gas-phase reaction MnF3 → MnF2 + F; PBE0-D3(BJ); d_reactant(Mn-F), leaving ligand: 1.742 angstrom; cumulative Wiberg-Mayer bond order of the leaving ligand to the remaining fragment: 0.63; relaxed force constant (1/compliance constant) of the scissile bond: 425 N/m; atoms-in-molecules (AIM) charge on the leaving ligand in the reactant: -0.66 e; unrelaxed electronic dissociation energy: 412 kJ/mol
gas-phase reaction MnF → Mn + F; PBE0-D3(BJ); d_reactant(Mn-F), leaving ligand: 1.830 angstrom; cumulative Wiberg-Mayer bond order of the leaving ligand to the remaining fragment: 0.45; relaxed force constant (1/compliance constant) of the scissile bond: 317 N/m; atoms-in-molecules (AIM) charge on the leaving ligand in the reactant: -0.78 e; unrelaxed electronic dissociation energy: 463 kJ/mol